First-principles data

- ordered HfSe$_{1.75}$Te$_{0.25}$ (P3m1), neutral hafnium-site vacancy (site 3 of 4), 36-atom supercell: r²SCAN+D3(BJ) mean outward shift of the defect site's first shell of neighbours -0.099 Å, largest shift of a host atom 0.126 Å
- AuCoO2 (P63/mmc), neutral Co-on-Au antisite, 32-atom cell: r²SCAN (remark: doubtful: the run may have ended in a false, metastable or unconverged electronic or spin state) mean outward shift of the defect site's first shell of neighbours -0.121 Å, largest shift of a host atom 0.121 Å
- Ga1 Zn1 Zr4 (P4/mcc), neutral zirconium antisite on the zinc site, 24-atom supercell: r²SCAN mean outward shift of the defect site's first shell of neighbours 0.063 Å, largest shift of a host atom 0.086 Å
- Ag1 Ca2 In5 (I4/mmm), neutral indium antisite on the silver site, 32-atom supercell: r²SCAN mean outward shift of the defect site's first shell of neighbours 0.059 Å, largest shift of a host atom 0.095 Å
- Au1 C1 Ni3 (Pm$\bar{3}$m), neutral nickel antisite on the gold site, 35-atom supercell: r²SCAN mean outward shift of the defect site's first shell of neighbours -0.127 Å, largest shift of a host atom 0.136 Å
- Co1 Pt1 Zn2 (P4/mmm), neutral zinc antisite on the cobalt site, 32-atom supercell: r²SCAN mean outward shift of the defect site's first shell of neighbours 0.025 Å, largest shift of a host atom 0.052 Å
- Fe1 Ni5 Pd2 (I4/mmm), neutral palladium-site vacancy, 32-atom supercell: r²SCAN mean outward shift of the defect site's first shell of neighbours -0.053 Å, largest shift of a host atom 0.146 Å
- Ge1 Ni3 Pd3 Si5 (P4mm), neutral germanium-site vacancy, 48-atom supercell: r²SCAN (remark: doubtful: the result may have an error that comes from the set-up or the analysis) mean outward shift of the defect site's first shell of neighbours -0.037 Å
- Ca2Ni3CuGa4 (P-4m2), neutral Ni-on-Ga antisite (site 3 of 3), 30-atom cell: r²SCAN mean outward shift of the defect site's first shell of neighbours -0.155 Å, largest shift of a host atom 0.271 Å
- ScNi6P4 (P-6m2), neutral Ni-on-P antisite (9-fold site), 33-atom cell: PBEsol mean outward shift of the defect site's first shell of neighbours 0.111 Å, largest shift of a host atom 0.132 Å
- Ge1 V7 (I4/mmm), neutral germanium-site vacancy, 32-atom supercell: r²SCAN mean outward shift of the defect site's first shell of neighbours -0.143 Å, largest shift of a host atom 0.143 Å
- Ba1 La1 Te2 (R3m), neutral lanthanum antisite on the barium site, 28-atom supercell: r²SCAN mean outward shift of the defect site's first shell of neighbours -0.100 Å, largest shift of a host atom 0.112 Å